Calculated properties

According to r2SCAN, the Si_Sn defect in SnIr (P-3m1, trigonal) (1 in 18) has a lattice constant a of 3.948 Å, a lattice constant c of 5.650 Å, an average nearest-neighbor distance at the 6-coordinate dopant site of 2.426 Å and a change in average atomic volume of -1.784 %.
At the r2SCAN level, the In_Zn defect (site 5 of 7) in Zn7CdTe8 (P3m1, trigonal) (1 in 21) shows a lattice constant a of 4.371 Å, a lattice constant c of 28.86 Å, an average nearest-neighbor distance at the 4-coordinate dopant site of 2.949 Å and a change in average atomic volume of 1.627 %.
At the r2SCAN level, Al substituting for Mn in K2MnH6 (Fm-3m) (1 in 4) shows a lattice constant a of 8.115 Å, an average nearest-neighbor distance at the 6-coordinate dopant site of 1.733 Å and a change in average atomic volume of -0.870 %.
At the HSE06 level, CsH5P2O8 (P-1) shows a lattice constant a of 6.923 Å and a b-axis lattice constant of 7.858 Å.
According to r2SCAN, Ga5As4Sb (I-4) has a lattice constant a of 9.104 Å, a lattice constant c of 5.760 Å, a calculated density of 5.357 g/cc, a mean distance to the closest neighbouring atom of 2.474 Å and a min. internuclear distance of 2.456 Å.
According to r2SCAN, the Ga_Si defect in Ru2HfSi2 (I4/mmm, tetragonal) (1 in 10) has a lattice constant a of 4.080 Å, a lattice constant c of 9.277 Å, an average nearest-neighbor distance at the 5-coordinate dopant site of 2.418 Å and a change in average atomic volume of 0.738 %.
According to r2SCAN, Ru7Nb6Ta (C2/m, monoclinic) has a lattice constant a of 18.57 Å, a b-axis lattice constant of 4.387 Å, a lattice constant c of 5.457 Å, a calculated density of 10.84 g/cc, a mean distance to the closest neighbouring atom of 2.618 Å and a lattice parameter β (conventional cell) of 94.62 deg.
According to r2SCAN, the Ti_Zr defect in Zn3Zr3N (Fd-3m, cubic) (1 in 12) has a lattice constant a of 12.03 Å, an average nearest-neighbor distance at the 2-coordinate dopant site of 2.131 Å and a change in average atomic volume of -1.218 %.